Simulation summary

According to HSE06 with spin-orbit coupling where it matters, at 300 K, Ge2I6Pb (R-3) (carriers: holes) has a density-of-states mass of the holes in HSE06 of 1.48 mₑ.
According to HSE06 with spin-orbit coupling where it matters, at 300 K, Mg3As2 (P42/nmc) has a density-of-states mass of the holes in HSE06 of 1.25 mₑ.
According to HSE06 with spin-orbit coupling where it matters, at 300 K, WMoSe4 (P-6m2) (carriers: holes) has a density-of-states mass of the holes in HSE06 of 0.76 mₑ.
According to hybrid DFT (HSE06), CaCd2P2 (P-3m1) has a density-of-states mass of the holes in HSE06 of 0.69 mₑ, a density-of-states mass of the electrons in HSE06 of 0.14 mₑ, a complexity factor of the holes in HSE06 of 1.3, a hole mass in HSE06, in the lightest direction of 0.52 mₑ, a hole mass in HSE06, in the heaviest direction of 0.60 mₑ and a least vertical distance from the holes' band to the next, near its edge, in HSE06 of 0.02 eV.
According to HSE06 with spin-orbit coupling where it matters, at 300 K, HfW2O8 (P-3m1) has a density-of-states mass of the holes in HSE06 of 14.61 mₑ.
According to HSE06 with spin-orbit coupling where it matters, at 300 K, rhombohedral GeSe has a density-of-states mass of the holes in HSE06 of 1.42 mₑ.
According to HSE06 with spin-orbit coupling where it matters, at 300 K, C8MgSi8 (R-3m) has a density-of-states mass of the holes in HSE06 of 1.43 mₑ.
According to HSE06 with spin-orbit coupling where it matters, at 300 K, F13H8K7Mg7 (P-4m2) (carriers: holes) has a density-of-states mass of the holes in HSE06 of 1.14 mₑ.
According to HSE06 with spin-orbit coupling where it matters, at 300 K, Ca4LiNaO2Sb2 (P4/mmm) has a density-of-states mass of the holes in HSE06 of 0.29 mₑ and a density-of-states mass of the electrons in HSE06 of 0.24 mₑ.
At the HSE06 with spin-orbit coupling where it matters, at 300 K level, TiSnO3 (P6322) shows a density-of-states mass of the holes in HSE06 of 0.46 mₑ.
According to hybrid DFT (HSE06), wurtzite InN has a density-of-states mass of the holes in HSE06 of 2.01 mₑ, a complexity factor of the holes in HSE06 of 1.6, a hole mass in HSE06, in the lightest direction of 1.42 mₑ, a hole mass in HSE06, in the heaviest direction of 1.65 mₑ, a least vertical distance from the holes' band to the next, near its edge, in HSE06 of 0.01 eV and an assured complexity factor of the holes in HSE06 of 1.6.
According to HSE06 with spin-orbit coupling where it matters, at 300 K, AlF4Tl (P4/mmm) has a density-of-states mass of the holes in HSE06 of 4.41 mₑ.
According to HSE06 with spin-orbit coupling where it matters, at 300 K, Ga2S3 (R-3m) has a density-of-states mass of the holes in HSE06 of 4.35 mₑ and a density-of-states mass of the electrons in HSE06 of 0.59 mₑ.
According to HSE06 with spin-orbit coupling where it matters, at 300 K, rhombohedral BN has a density-of-states mass of the holes in HSE06 of 5.85 mₑ.